formula; symmetry; system; method; remark; energy of formation [eV]
CaNi3Si2; P6/mmm; neutral Si vacancy, 36-atom cell, from the pure elements; PBEsol; -; 2.3
Pt3TeS5; -; neutral S vacancy (site 5 of 5) in a sheet, 27-atom cell, from the pure elements; SG4; doubtful: it includes the strain energy of another functional's geometry; 2.3